Simulation summary

According to DFT-PBEsol, ScLi₃ in Pm3̄m, no. 221 (remark: doubtful: the cell and its end members may not have kept one structure) has a ΔE_mix vs. Fm3̄m Sc and Fm3̄m Li of 262.0 meV/atom.